When MgPtNiIn intermetallic (F-43m) (under 8 GPa pressure) is calculated with revTPSS, the density of states within about 0.2 eV of the Fermi energy is 0.491 states/eV per atom and the mean Fermi speed is 6.882 10⁵ m/s.
We ran GGA-PBEsol on CsPo (Fm-3m) (remark: without LO-TO splitting) and found that its top zone-centre optical mode is 68 cm-1.
When Zn3STe2 (P3m1) is calculated with evGW0@PBEsol, the calculated Eg is 1.3 eV.
We ran GGA-PBEsol on ZrTiPd2Si2 (zirconium titanium palladium silicide) (R3m) (+1.6% biaxial strain parallel to (11-20)) (remark: doubtful) and found that its CBM effective mass is 1.01 m_0.
We ran SevenNet-0 (machine-learned potential) on BaNiS2O8 (R-3) and found that its lowest zone-centre optic mode frequency (negative when imaginary) is 75.64 cm-1.
When FeCuGe (iron copper germanide) (Cmcm) (cell parameters taken from FeCuSi) is calculated with GGA-PBEsol, the total magnetic moment per atom is 0.0 μB per atom.
When MgBeZn4S6 (magnesium beryllium zinc sulfide) (Cm) is calculated with GW (G₀W₀@HSE06), the calculated Eg is 4.5 eV.
When Y4CNS2 (P2/m) ((001)-plane biaxial strain: +1.6%, cell clamped out of plane) is calculated with HSE03, the density of states within about 0.2 eV of the Fermi energy is 0.207 states/eV per atom, the total energy per atom referenced to zero strain is 8.164 meV per atom and the mean in-plane stress (negative in compression) is 4.379 GPa.
We ran BEEF-vdW on Hf2Sc4CuAu intermetallic (Pmmm) (+1.5% shear deformation between [010] and [001]) and found that its calculated Eg is 0.0 eV.
When CsPCl6 (F-43m) is calculated with WC, the CBM effective mass is 1.05 m_0.
We ran MACE-MPA-0+D3(BJ) (machine-learned potential) on Sc2STe2 (Cm) and found that its modulus of rigidity (Hill average) is 13.45 GPa, its E_Hill is 34.69 GPa and its VRH Poisson's ratio is 0.289.
We ran vdW-DF-cx on Bi2SO5 (P1) (under 5 GPa pressure) and found that its CBM effective mass is 0.46 m_0.
When Mg2ScNi9 (R-3m) is calculated with MS1, the density of states within about 0.4 eV of the Fermi energy is 0.830 states/eV per atom, the spin polarisation in the vicinity of the Fermi level is -30.72 % and the largest atomic spin magnetic moment is 0.393 Bohr magnetons.
When A15 V3Sn (Pm-3n) ([111] axis strained uniaxially by -3.6%) is calculated with r²SCAN+SOC, the density of states within about 0.2 eV of the Fermi energy is 1.272 states/eV per atom, the total energy per atom referenced to zero strain is 3.089 meV per atom and the σ (uniaxial, tension positive) is -2.419 GPa.
We ran r²SCAN on In4Al3N6Sb (R3m) (remark: doubtful) and found that its density of states within about 0.4 eV of the Fermi energy is 0.085 states/eV per atom.
When Zn5SeTe4 (Cm) ([001] axis strained uniaxially by +1%) is calculated with Stillinger-Weber (force field), the total energy per atom referenced to zero strain is 0.644 meV per atom and the σ (uniaxial, tension positive) is 0.748 GPa.
When CoNiPt2 (P-6m2) is calculated with GGA-PBEsol, the formation energy is 0.0 eV atom⁻¹.
We ran WC on HfZrNbSb (hafnium zirconium niobium antimonide) (I4/mmm) and found that its density of states within about 0.2 eV of the Fermi energy is 0.642 states/eV per atom.
We ran HSE06+D3 on CF4 (Cmc21) (at 3 GPa) and found that its calculated lowest direct band-gap energy E_dir is 12.34 eV.
We ran GGA-PBEsol on Ga3Al2As4Sb (Cm) and found that its atomic volume is 24 Å³ per atom.
When PuSe2 (plutonium selenide) (P4/nmm) is calculated with MS-B86bl, the total magnetic moment per atom is 1.6 μB per atom.
When Hf2SnS5Se (P3m1) (-1.5% biaxial strain in the (0001) plane) is calculated with HSE06+D3, the CBM effective mass is 0.47 m_0.
When Hf3Zr3PdSb2 (hafnium zirconium palladium antimonide) (P-62m) (+3% biaxial strain parallel to (0001)) is calculated with r²SCAN, the density of states within about 0.2 eV of the Fermi energy is 0.492 states/eV per atom, the total energy per atom referenced to zero strain is 27.07 meV per atom and the mean in-plane stress (negative in compression) is 6.575 GPa.
We ran rVV10 on C2H8ClNOGe (P-1) (under 1.5 GPa pressure) and found that its CBM effective mass is 1.15 m_0.